First-principles data

## a-SiO2 (4.1 OH/nm²), reaction O-[C4H12NSi]* + HfCpCl3 → O-Hf(C5H5)Cl2* + [C4H12NSi]Cl (HfCpCl3 = trichloro(cyclopentadienyl)hafnium) at a full inhibitor layer of bis(dimethylamino)dimethylsilane (bound by SiMe2(NMe2)2 + H* → SiC4H12N* + C2H7N; 2.1 per nm²), less one molecule per cell,, 1.45 nm² surface unit cell
r2SCAN+rVV10 results
remark: not checked against measurements; one patch of a glass that a learned potential made; the reference layer relaxed to a lower form; the slab has a lower form
transition-state energy (relative to the separated reactants): 1.06 eV
activation barrier (from the adsorbed state): 1.78 eV
reaction energy (from the separated reactants to the adsorbed products): 0.08 eV
reaction energy (from the separated reactants to the separated products): 0.33 eV

## CF3C(O)O(ads) → CF2C(O)O(ads) + F(ads) on the Ru(0001) surface
r2SCAN+rVV10//rev-vdW-DF2 results
remark: not checked against measurements
reaction energy (each species adsorbed separately): -0.54 eV

## non-crystalline In–Ga–Zn oxide with [In]:[Ga]:[Zn] = 2:1:2, In atom (neighbours O at 2.06, 2.07, 2.09, 2.21 and 2.31 Å; nearest metal Zn at 2.92 Å; 5.73 Å from the defect) at an O vacancy holding one H (charge 0; as H on metal; the missing O was bonded to 1 In, 1 Ga and 1 Zn; nearest metals Ga at 1.8 Å, Zn at 1.9 Å, In at 2.7 Å, Zn at 3.0 Å and Zn at 3.3 Å)
r²SCAN results
remark: not checked against measurements; a learned potential made the glass; it may ionize in a larger cell; this method's Ga and In couplings were 30 to 70% too small in two measured radicals; the isotropic part lacks core polarization; this form is never the stable one in HSE06
isotropic ¹¹⁵In hyperfine coupling: 140 MHz
principal ¹¹⁵In hyperfine value (smallest in size): 136 MHz
principal ¹¹⁵In hyperfine value (middle in size): 137 MHz
principal ¹¹⁵In hyperfine value (largest in size): 146 MHz

## ZrO2 in the tetragonal P42/nmc phase with 12.5% tellurium substitution on the cation sublattice, unstressed, disorder represented by a single Zr28Te4O64 quasirandom cell
r2SCAN+rVV10 results
remark: the tetragonal cell is distorted, and is tetragonal only on average; the cell is held, and may deform if free
mean Born effective charge of Te: 5.29 e
mean Born effective charge of Zr: 5.47 e
mean Born effective charge of O: -2.72 e

## amorphous InGaO_x (In/Ga = 3/1), H atom (of a hydroxyl; nearest O at 1.002 and 1.61 Å; its O has In at 2.14 Å (which has 5 O), In at 2.21 Å (5 O), In at 2.54 Å (6 O)) at interstitial H (charge -1; as a hydroxyl; nearest metals In at 2.4 Å, In at 2.5 Å, In at 2.6 Å, Ga at 2.9 Å and In at 2.9 Å)
LAK on r2SCAN geometries results
remark: such values missed their lab check, which had only other elements; a learned potential made the glass; it may ionize in a larger cell; metals trap two of the electrons, and in HSE06 such forms are almost never as stable as charge +1
quadrupole coupling C_Q of ²H: 0.180 MHz
field-gradient asymmetry η: 0.11

## Cl2 adsorbed on chlorinated monoclinic HfO2(-111), with 2.3 terminal Cl and 6.9 bridging Cl per nm², coverage 0.76 per nm², intact
r2SCAN+rVV10 results
net Bader charge on the adsorbate: -0.05 e
vacuum level shift on adsorption: 0.10 eV

## nitrogen incorporated in place of oxygen in an amorphous In-Zn-O network (In-to-Zn ratio of 1 to 5), 4-fold O site, pre-defect Zn–O distances 1.96/1.99/2.01/2.09 Å
HSE06 results
remark: a learned potential made the glass; not checked against measurements, and a related check on crystals missed; one site in one model
transition level above valence band (+1/-1): 1.59 eV

## the aqueous cleavage of the Ge-Sn bond of GeF3-SnH3 (a cluster model of GeSn) by HF2⁻, 3 further explicit waters, etchant at 1 mol/L, associative path
ωB97M-V/SMD//B3LYP-D4 results
remark: this method missed its lab check
electronic energy of the third intermediate relative to the separated reactants (with the bond broken and a new group on the center): 42.5 kJ/mol
electronic energy of the fourth transition state relative to the separated reactants (H transfer): 59.4 kJ/mol
electronic energy of the product complex relative to the separated reactants: -93.1 kJ/mol

## clean Si(001)-2×1, with one Sb atom just under the site, reaction GeH4(g) → GeH3* + H* (dissociative adsorption) at the two atoms of one dimer (bare Si and bare Si), 2.36 nm² cell
transition-state theory on RPBE//r2SCAN+rVV10 results
remark: r2SCAN+rVV10 missed its lab check on barriers; a barrierless path may exist
log10 of the rate of crossing the barrier in s⁻¹ (from the gas at 1 Torr, per free site, 400 °C): -0.7
log10 of the rate of crossing the barrier in s⁻¹ (from the gas at 1 Torr, per free site, 600 °C): 0.2
log10 of the rate of crossing the barrier in s⁻¹ (from the gas at 1 Torr, per free site, 800 °C): 0.7
log10 of the rate of crossing the barrier in s⁻¹ (from the gas at 1 Torr, per free site, 1000 °C): 1.2

## beta-silicon nitride in P63/m, Au at the Si position (Au_Si)
HSE06 results
distance from the Au atom to its nearest neighbour, N (charge -2): 2.02 Å
displacement of the Au atom from the lattice site (charge -2): 0.26 Å
distance from the Au atom to its nearest neighbour, N (charge -3): 2.01 Å
displacement of the Au atom from the lattice site (charge -3): 0.59 Å

## cubic yttrium oxide in Ia-3, O vacancy (V_O), charge -1, spin 1/2, about C1 symmetry, nucleus: O with 4 Y at 2.21 to 2.29 Å, 4.54 Å from the atom with the most spin
r2SCAN on HSE06 geometries results
net spin on the atom (in its Voronoi cell): 0.048 electrons

## aluminum nitride, In at the Al position (In_Al), chemical potentials referenced to the elemental phases
HSE06 results
remark: not checked against measurements
formation energy with Fermi level in mid gap: 3.75 eV
most stable charge with Fermi level in mid gap: 0.00 e
formation energy with Fermi level at valence band top (charge 0): 3.75 eV

## IGZO in P2/m, O vacancy complexed with H in an interstitial position (V_O–H_i), cation-ordered structure, O site coordinated by 3 In + 1 Zn, average distance 2.12 Å, total magnetic moment 1 μB for q = +2 and 0 μB for q = +1, metastable configuration for q = +1
HSE06 results
remark: one charge is never the lowest (negative U); the pair isn't bound at some charges; such values missed their lab check
relaxation energy (charge +2, from the geometry of charge +1): 1.28 eV
relaxation energy (charge +1, from the geometry of charge +2): 0.89 eV

## clean w-ZnO(10-10), reaction Hf(NMe2)4 → Hf(NMe2)3* + NMe2* (dissociative adsorption), surface cell area 1.34 nm²
r2SCAN+rVV10 results
remark: this method missed its lab check on barriers; a higher saddle may lie on the way; crowded by its periodic images; the saddle covers only a later part of the step
activation barrier (from the adsorbed state): 0.21 eV
transition-state energy (relative to the separated reactants): -3.79 eV
reverse barrier: 0.10 eV

## Zr(NMe2)4 adsorbed on Si(100)-(2×1), with one F on each dimer atom, intact molecule, surface coverage 0.85 nm^-2
HSE06-D3//r2SCAN+rVV10 results
remark: not checked against measurements; at best metastable, as a reacted form is lower in r2SCAN+rVV10
adsorption energy (negative if bound): -1.44 eV

## CH(ads) on Al-terminated CuAl2(001), θ phase
rev-vdW-DF2 results
net Bader charge on the adsorbate: -2.06 e
work function change on adsorption (one adsorbate per 1.46 nm²): 0.01 eV
highest harmonic wavenumber of the adsorbate: 3000 cm-1

## Zn+W co-substituted ZrO2 with the tetragonal P42/nmc structure (cation-site fractions: 3.12% Zn, 3.12% W), unstressed, disorder represented by a single Zr30ZnWO64 quasirandom cell
HSE06 results
remark: not checked against measurements; the tetragonal cell is distorted, and is tetragonal only on average
calculated band gap (counting any defect levels): 4.71 eV

## 2H-molybdenum ditelluride, F in an interstitial position (F_i)
HSE06 results
remark: a lower state may be missing; this method missed its lab check
highest stable charge: 1 e
lowest stable charge: -1 e

## free-standing (211) slab of antipolar orthorhombic (Pbca) ZrO2 with 4 cation layers, indexing cell: 10.1 × 5.3 × 5.1 Å, adsorbates: none
r2SCAN+rVV10 results
remark: not checked against measurements; the k-mesh can miss a band edge
ionisation energy (mean of both faces): 7.07 eV
electron affinity (mean of both faces): 3.05 eV
calculated band gap (counting any surface states): 4.02 eV

## non-crystalline In–Ga–Zn oxide with [In]:[Ga]:[Zn] = 4:2:3, O atom (bonded to 1 In, 1 Ga and 1 Zn; 2.06 Å from the defect) at interstitial H (charge +1; as a hydroxyl; nearest metals Zn at 2.3 Å, Zn at 2.4 Å, Zn at 2.4 Å, In at 2.5 Å and Ga at 3.0 Å)
r²SCAN results
remark: not checked against measurements; a learned potential made the glass; without the cell's charged background, about 0.2 eV higher per unit of positive charge; with the core hole its sign may differ
initial-state O 1s binding-energy shift (relative to its element's mean in the defect-free film): 0.26 eV
initial-state O 1s binding-energy shift (relative to the same atom without the defect): 0.15 eV

## gas-phase reaction SiFI3 → SiFI + I2
PBE0-D3(BJ) results
remark: not checked against measurements
reaction enthalpy at 298 K: 291.3 kJ/mol
reaction entropy at 298 K and 1 bar: 168 J/(mol K)

## gaseous In(NMe2)(OiPr)2
PBE0-D3(BJ) results
In-N distance (centre to ligand): 2.001 Å
In-O distance (centre to ligand): 1.986 Å
intrinsic atomic orbital charge on the central In: 1.19 e
Bader charge on the central In: 1.74 e

## zinc blende GeSi, Sr at the Si position (Sr_Si)
HSE06 results
remark: not converged with the cell's size
transition level above valence band (+1/0): 0.23 eV
transition level below conduction band (+1/0): 0.86 eV

## Ru in place of one Co atom 0.1 Å below the Co/Si-terminated CoSi(100) surface
r2SCAN+rVV10 on rescaled rev-vdW-DF2 geometries results
remark: the same calculation in rev-vdW-DF2 missed its lab check on pure metals; the slab may have a lower magnetic state
segregation energy (from the like site 4.3 Å deep, negative if this site is favored): -0.45 eV

## interstitial H near the interface of nitrided SiO2 on the polar faces of 4H-SiC, 1.0 Å into the amorphous SiO2 from interface 2, the C face, (000-1), of 4H-SiC against nitrided SiO2, bonded to 1 O at charge +1, bonded to 1 O at charge -1, Fermi level at the VBM of 4H-SiC, against H2 molecules
r²SCAN results
remark: one site in one model; not checked against measurements
formation energy (charge +1): -0.46 eV

## bare NiAl(110), surface Al atom (bonded to 6 Ni and 4 Al, and to C of the adsorbate; level with the adsorbate-free surface's top heavy atom) beside reacted GaMe3 (split into C2H6Ga (on Ni) and CH3 (on Al and Ni)), coverage 1.08 per nm²
r2SCAN on r2SCAN+rVV10 geometries results
remark: other products may be lower
Bader charge of Al (ground state): 1.78 e
Bader charge of Al (with the core hole, counting its charge): 0.30 e

## gaseous GaClI2, name: chlorodiiodogallium
r2SCAN-D4//ωB97X-D3(BJ) results
remark: this method's mean absolute error is over its lab check's limit
vertical ionization energy: 9.42 eV

## gas-phase reaction HN(CH3)2 + Si(OCH3)(OSiH3)3 → CH3OH + Si(OSiH3)3(N(CH3)2), second reactant: a molecular model of a methoxy group; surface modeled: silica
PBE0-D3(BJ)//ωB97X-D3(BJ) results
remark: not checked against measurements
transition-state enthalpy at 298 K (relative to the separated reactants, singlet path, step 1 of 2): 81.0 kJ/mol

## Mo(110) surface reaction step MoF5(s) + Si(CH3)3(s) → MoF4(s) + SiF(CH3)3(s), with (s) denoting an adsorbed surface species
optB88-vdW//rev-vdW-DF2 results
remark: this method puts whole depositions too far uphill
reaction energy (each species adsorbed separately): -0.24 eV

## hydroxylated β-Ga2O3(010) (initially 5.8 terminal and 5.8 bridging OH/nm²) with 11.6 OH/nm² replaced by Br, surface unit cell of 1.37 nm²
r2SCAN+rVV10 results
remark: a rebuilt layer, which a real surface needn't reach
mean Bader charge before the modification (lifted surface Ga bonded to 4 Br of the added atoms): 1.95 e
mean Bader charge after the modification (lifted surface Ga bonded to 4 Br of the added atoms): 1.40 e

## iridium monosilicide in Pnma, random vacancies on the Si sublattice, mean over directions with stationary atoms, defect-to-lattice-site ratio 12.0:100, or 24% of the silicon positions
LDA + Kubo-Greenwood on PBEsol geometries results
remark: not checked against measurements; part may come from the host's own distortion; a cell changed shape, which a film might not allow
residual resistivity: 173 μΩ cm
residual resistivity per defect concentration: 14 μΩ cm per % of sites

## CH3C(C)CH(ads) → CH3C(C)C(ads) + H(ads) on the Rh(111) surface
harmonic transition-state theory on optB88-vdW//rev-vdW-DF2 results
remark: the same calculation in rev-vdW-DF2 missed its lab check on barriers
log10 of the forward rate constant in s⁻¹ (200 °C): 5.7
log10 of the forward rate constant in s⁻¹ (300 °C): 7.0
log10 of the forward rate constant in s⁻¹ (400 °C): 7.9
log10 of the backward rate constant in s⁻¹ (300 °C, per site at unit coverages): 8.6